DFT results

[r2SCAN+rVV10] bare Cu(111), reaction [C6H6N]* + Hf(OtBu)4 → OtBu* + [C6H6N]Hf(OtBu)3 (Hf(OtBu)4 = tetrakis(tert-butoxo)hafnium) at a full inhibitor layer of aniline (bound by aniline → C6H6N* + ½ H2; 5.4 per nm²), 1.48 nm² cell (remark: a surface atom is drawn up, over an unknown barrier; an inhibitor lifts off the surface, over an unknown barrier; an unconfirmed saddle): dTS(Hf–N), reacting atoms = 2.17 Å, dTS(Hf–O), reacting atoms = 3.61 Å, dTS(O–Cu), reacting atoms = 1.84 Å, dTS(N–Cu), reacting atoms = 1.95 Å
[r2SCAN+rVV10] a-Si3N4 with 4.3 NH2/nm² and 4.3 NH/nm², reaction N-H* + HfCl4 → N-HfCl3* + HCl at a full inhibitor layer of 2,2,6,6-tetramethyl-3,5-heptanedione (enol) (bound by Hthd + NH2* → C11H19O2* + NH3; 1.7 per nm²), A = 1.16 nm² per cell (remark: one patch of a glass that a learned potential made; the slab has a lower form): dTS(Hf–N), reacting atoms = 2.06 Å, dTS(N–H), reacting atoms = 1.94 Å, dTS(Hf–Cl), reacting atoms = 3.41 Å, dTS(H–Cl), reacting atoms = 1.32 Å
[r2SCAN+rVV10] amorphous SiO2 with 4.1×10¹⁴ OH/cm², reaction [C6H4N3]* + HfCp(NMe2)3 → NMe2* + [C6H4N3]Hf(C5H5)(NMe2)2 (HfCp(NMe2)3 = (cyclopentadienyl)tris(dimethylamido)hafnium) at a full inhibitor layer of benzotriazole (bound by benzotriazole + OH* → C6H4N3* + H2O; 2.1 per nm²), less one molecule per cell,, A = 1.45 nm² per cell (remark: an unconfirmed saddle; one patch of a glass that a learned potential made; the reference layer relaxed to a lower form; the slab has a lower form): shorter of the two Hf-N distances involved in the reaction at the transition state = 2.66 Å, longer reacting Hf-N distance at the transition state = 3.16 Å, shorter of the two N-Si distances involved in the reaction at the transition state = 1.83 Å, longer reacting N-Si distance at the transition state = 2.50 Å
[r2SCAN+rVV10] clean (001) surface of C54-type TiSi2, reaction Hf(NMe2)4 → Hf(NMe2)3* + NMe2* (Hf(NMe2)4 = tetrakis(dimethylamido)hafnium) at a full inhibitor layer of aniline (bound by aniline → C6H6N* + H*; 4.5 per nm²), less one molecule per cell,, A = 1.57 nm² per cell (remark: other bonds change too; the slab has a lower form): dTS(Hf–N), reacting atoms = 3.03 Å, dTS(N–Ti), reacting atoms = 2.21 Å